Crystal, Symmetry, System, Functional, Remark, Result
added Zn atom in a-SiCN:H (H content 39 at.%), -, "q = 0, ensemble mean over amorphous models, lowest-energy site in each", DFT-r2SCAN, not checked against measurements; the glass is a bond-switching model, dissolution energy relative to bulk Zn 0.72 eV; insertion energy relative to an isolated Zn atom -0.76 eV
a 4-atom Co cluster on bare β-Si3N4(0001), -, "lowest form found, unreacted with the surface", DFT-PBEsol, "the same calculation in r2SCAN+rVV10 missed its lab check; the surface is metastable, as it has a lower form", "Eb/n relative to isolated adatoms (positive = attractive) 0.07 eV; dissociation energy for loss of one atom as an isolated adatom -0.04 eV; energy per atom above the bulk-metal reference 0.63 eV; average energy per atom needed to remove all atoms of the cluster from the surface to vacuum as free atoms 5.19 eV; fragmentation energy, N → 2 + 2 atoms, both fragments adsorbed 0.31 eV"
"cleavage of adsorbed SiN(C(CH3)(NCH3))(CH3) into surface-bound N,N'-dimethylacetamidinate and Si* on the (10-15) face of ruthenium", -, "Me-amd: N,N'-dimethylacetamidinate", optB88-vdW//rev-vdW-DF2, not checked against measurements, reaction energy with each species adsorbed separately -0.45 eV
Zr-substituted perovskite CaTiO3 (4 Zr on Ti sites per 8 formula units), -, "SQS, no configurational averaging, zero stress, space group: P1, pseudocubic axes: a ≤ b ≤ c", DFT-PBEsol, not checked against measurements; includes local shifts around the defects, mean Ti polar displacement along the a axis 0.068 angstrom; average Ti polar off-centering along b 0.049 angstrom; average Ti polar off-centering along c 0.065 angstrom
Ge–O bond cleavage in Ge(OH)3-OGe(OH)3 (a cluster model of GeO2) by H2SO4 in aqueous solution, -, "3 extra explicit H2O, [preassociated etchant] = 1 M, associative mechanism", ωB97M-V/SMD//B3LYP-D4, this method missed its lab check; the change with temperature is unreliable, Gibbs free energy barrier at 80 °C (largest rise from the reactants or any preceding minimum) 47.1 kJ mol⁻¹; lg(k/s⁻¹) per bond from Eyring theory at 80 °C and c(preassociated etchant) = 1 mol/L 5.9; Gibbs free energy barrier at 160 °C (largest rise from the reactants or any preceding minimum) 66.1 kJ mol⁻¹; lg(k/s⁻¹) per bond from Eyring theory at 160 °C and c(preassociated etchant) = 1 mol/L 5.0
a-In-Ga-O (cation ratio In:Ga = 2:1), -, "O vacancy (charge +1; the missing O was bonded to 4 In; nearest metals In at 2.1 Å, In at 2.2 Å, In at 2.3 Å, In at 2.7 Å and Ga at 3.6 Å)", DFT-r2SCAN, not checked against measurements; a learned potential made the glass; this form is never the stable one in HSE06, "square root of the second central moment of the full EPR spectrum due to In, Ga and H hyperfine interactions 229.5 mT; standard deviation of the full EPR spectrum due to In, Ga and H hyperfine splittings excluding the largest-contributing nucleus 117.9 mT; spin participation ratio (as a fraction of a cell of about 180 atoms) 0.058"
amorphous In-Ga-Zn-O (In:Ga:Zn = 4:2:3), -, "O atom (neighbours Ga at 1.78 Å (which has 4 O), In at 2.05 Å (5 O)), melt-quench model no. 4, without defects, 1 eV smearing, energy calibration from the experimental ZnO peak position", r2SCAN with half a core hole, not checked against measurements; a learned potential made the glass, X-ray absorption cross-section σ at O K-edge peak 1 of 3 1.14 Mb; cross section at the 2nd of 3 maxima in the O K-edge NEXAFS 0.95 Mb; O K-edge XANES intensity at the top of peak 3 of 3 (as a cross section) 0.48 Mb
adlayer of Me-amd on Ni/Si-terminated NiSi(010) (axes b < a < c), -, "1.16 nm² cell, Me-amd: N,N'-dimethylacetamidinate", optB88-vdW//rev-vdW-DF2, "not checked against measurements; at best metastable in rev-vdW-DF2; a forced packing, past saturation", "average formation energy per adsorbate at a coverage of 4.3 nm⁻², relative to gas-phase CH4, NH3 and H2 3.51 eV"
nitrided SiO2 on Si(110), -, "Si dangling bond (backed by three Si, a centre of the Pb family) near the interface, at a depth of 1.0 Å in the Si from interface 2", TASK, one site in one model; the same calculation in HSE06 failed its lab check, (0/-1) charge transition level above the Si VBM 0.64 eV
amorphous Ga-Zn oxide (Ga:Zn = 1:5), -, "O atom (bonded to 1 Ga and 2 Zn; 3.59 Å from the defect) at interstitial H (charge -1; as a hydroxyl; nearest metals Ga at 2.4 Å, Zn at 2.5 Å, Zn at 2.5 Å, Zn at 2.6 Å and Zn at 3.0 Å)", HSE06 on r2SCAN geometries, "such values missed their lab check; a learned potential made the glass; it may ionize in a larger cell; metals trap two of the electrons, and in HSE06 such forms are almost never as stable as charge +1; includes a lasting rearrangement of the glass", electric quadrupole coupling constant C_Q of the O-17 nucleus 3.35 MHz
amorphous In-Ga-Zn-O (In:Ga:Zn = 2:1:3), -, "In atom (bonded to 5 O; to 6 O without the defect; 3.76 Å from the defect) at an O vacancy (charge 0; the missing O was bonded to 1 In, 1 Ga and 2 Zn; nearest metals Zn at 1.7 Å, In at 1.7 Å, Ga at 2.0 Å, Zn at 2.4 Å and Zn at 3.5 Å)", LAK on r2SCAN geometries, "such values missed their lab check, which had only other elements; a learned potential made the glass; it may ionize in a larger cell; includes a lasting rearrangement of the glass", ¹¹⁵In C_Q 143 MHz
monoclinic ZrO2, "P2_1/c, no. 14", "Mo_Zr defect, total spin moment of 1 μB in the +1 charge state and 2 μB in the 0 charge state", HISS + one-dimensional multiphonon theory with HSE06 coupling, "other routes probably dominate; such values missed their lab check badly, and real capture can be far faster", direct MPE electron capture cross section at 300 K (initial charge +1) 5.2e-22 cm²
non-crystalline InGaZnO4 formed by cooling at 270 kelvin per picosecond, -, "In atom (bonded to 5 O; to 6 O without the defect; 2.50 Å from the defect) at an O vacancy (charge +2; the missing O was bonded to 3 In; nearest metals In at 2.3 Å, In at 2.5 Å, In at 2.7 Å, In at 3.2 Å and Ga at 3.5 Å)", HSE06 on r2SCAN geometries, "such values missed their lab check, which had only other elements; a learned potential made the glass", ¹¹⁵In C_Q -271 MHz
gaseous Me2SO2, -, name: dimethyl sulfone, ωB97X-D3(BJ), -, ZPE correction 2.348 eV
gaseous GeH3(vinyl), -, -, PBE0-D3(BJ), -, "Ge-H bond length (central atom to ligand) 1.528 angstrom; Ge-C bond length (central atom to ligand) 1.931 angstrom; q(Ge) of the central atom, IAO 0.50 e; central-atom Ge charge from Bader charge analysis 1.45 e"
Cu2O(100) with 5.6 bridging OH per nm² (a model of copper's native oxide), -, "reaction C6H6N* + H* → aniline at a full inhibitor layer of aniline (bound by aniline + OH* → C6H6N* + H2O; 4.2 per nm²), 1.43 nm² cell", r2SCAN+rVV10, this method missed its lab check on layers' densities and losses, reaction energy before product desorption 1.37 eV; ΔE_rxn (separated products) 3.20 eV; energy of desorption of the volatile product 1.82 eV
"SiMe3(NMe2) adsorbed on aminated monoclinic HfO2(001), with 3.8 bridging NH2 and 3.8 bridging OH per nm²", -, "intact molecule, surface coverage 0.95 nm^-2", r2SCAN+rVV10, "the surface is metastable, as it has a lower form", adsorbate net charge from Bader analysis 0.01 e; vacuum-level change caused by the adsorbate -0.22 eV
reaction Co(CO)3(NO)(g) + Si2H6(g) → CoSi2(s) + 3 CO(g) + 3 H2(g) + NO(g), -, -, RPBE//rev-vdW-DF2, "this method missed its lab check, putting depositions too far uphill", ZPE-uncorrected reaction energy (electronic energies only) 2.15 eV; Gibbs free energy of reaction at 200 °C and 1 bar partial pressure of each gas -1.02 eV; Gibbs free energy of reaction at 300 °C and 1 bar partial pressure of each gas -1.62 eV; Gibbs free energy of reaction at 400 °C and 1 bar partial pressure of each gas -2.21 eV
"aqueous conversion of [Fe(C3H4N2)(OH)(H2O)4]⁺ (octahedral, quintet, ligand bound by 1 ring N, protonated at ring N) to [Fe(C3H4N2)(OH)(H2O)3]⁺ (trigonal bipyramidal, quintet, ligand bound by 1 ring N, protonated at ring N)", -, "balanced by liquid water; ligand, in any protonation state: imidazole", LC-ωPBE-D3(BJ)/SMD//B3LYP-D4 with no outer waters, not checked against measurements, standard Gibbs energy difference (products − reactants) at 25 °C -14.2 kJ mol⁻¹
gaseous YMe2(OH), -, name: hydroxodimethylyttrium, binary-encounter-Bethe (BEB) theory on Hartree-Fock orbitals with an ωB97M-V threshold, not checked against measurements; Hartree-Fock's electronic state may differ from DFT's, maximum total ionisation cross section by electron impact 13.0 Å²; electron energy E_max at peak ionization cross section 72 eV
the reaction SiHOH* → SiOH* + H* on Mo(110), -, -, r2SCAN+rVV10//rev-vdW-DF2, the same calculation in rev-vdW-DF2 missed its lab check, reaction barrier measured from the adsorbed reactant 0.02 eV
"Y-doped layered hexagonal GaN (33.3% of cation sites, layers held flat)", -, "wz (0001) in-plane lattice, ε∥ = +1%, 1 SQS, Ga32Y16N48", DFT-PBEsol, not checked against measurements, cell length a 3.431 angstrom; c-axis lattice parameter 5.025 angstrom
V_O near an interface of Hf0.5Zr0.5O2/SiO2/Si(001), -, "0.1 Å into the amorphous SiO2 from interface 2, the first interface of SiO2 with Hf0.5Zr0.5O2, total charge 0, reaction: the O vacancy + H2 → 2 H on its cations", HISS, one path at one site in one model; not checked against measurements, forward energy barrier 0.51 eV; reverse barrier 2.82 eV; reaction energy (negative = exothermic) -2.31 eV
[Fe(C2O4)(OH)(H2O)3] dissolved in water, -, "octahedral, sextet, ligand bound by 2 carboxyl O; ligand, in any protonation state: oxalate", ωB97M-V/SMD//B3LYP-D4 with no outer waters, -, HOMO energy -9.982 eV; E_LUMO (possibly a diffuse state) -1.034 eV; implicit-solvent free energy of solvation -267.7 kJ mol⁻¹; molecular dipole moment 22.82 D